{"formula": "cubic Fe₃TiTe₄", "sg": "#215", "xc": "r2SCAN", "largest atomic moment [μB]": 3.14, "magnetisation [T]": 0.00, "lead of parallel spins over the best other order [meV per magnetic atom]": -13}
{"formula": "tetragonal Ba₃FeOsO₇", "sg": "#107", "xc": "r2SCAN+U", "energy above competing phases [meV/atom]": 19}
{"formula": "orthorhombic RbFe₂S₃", "sg": "#63", "xc": "r2SCAN", "spin polarisation of a current along its best direction [%]": 0.0, "largest altermagnetic splitting [eV]": 0.00, "mean altermagnetic splitting [eV]": 0.000, "lead of the best altermagnetic order over the best other [meV per magnetic atom]": -2.4}
{"formula": "monoclinic Li₂Fe₂(PO₄)(P₂O₇)", "sg": "#8", "xc": "r2SCAN+U", "density [g/cm³]": 3.32, "energy above competing phases [meV/atom]": 32}
{"formula": "monoclinic Na₃TiOF₅", "sg": "#4", "xc": "r2SCAN", "density [g/cm³]": 3.03, "energy above competing phases [meV/atom]": 2, "cohesive energy [eV/atom]": 4.75}
{"formula": "hexagonal KHgAs", "sg": "#194", "xc": "r2SCAN+rVV10", "density [g/cm³]": 6.02, "energy above competing phases [meV/atom]": -40, "cohesive energy [eV/atom]": 2.03, "states at Fermi level [per eV per atom]": 0.03}
{"formula": "Tl4SnSe2S2", "sg": "Cc", "xc": "r2SCAN+rVV10", "volume [Å³/atom]": 29.6}
{"formula": "monoclinic MnRhIr₂Si₂", "sg": "#6", "xc": "r2SCAN", "volume [Å³/atom]": 13.8}
{"formula": "montroseite vanadium oxyhydroxide", "xc": "HSE06", "calculated band gap [eV]": 2.40}
{"formula": "orthorhombic CaNi₃P₆", "sg": "#51", "xc": "r2SCAN", "net magnetic moment [μB/atom]": 0.00}
{"formula": "rhombohedral silver niobate", "sg": "#148", "xc": "r2SCAN", "density [g/cm³]": 6.12, "cohesive energy [eV/atom]": 5.65, "measured": "AgNbO3 (perovskite type): density = 6.782 g/cm³ (X-ray cell volume)"}
{"formula": "MgCo4Zn", "sg": "F-43m", "xc": "r2SCAN", "largest atomic moment [μB]": 1.86, "magnetisation [T]": 1.02, "size of the spin polarisation at Fermi level [%]": 60, "lead of parallel spins over the best other order [meV per magnetic atom]": 149.5}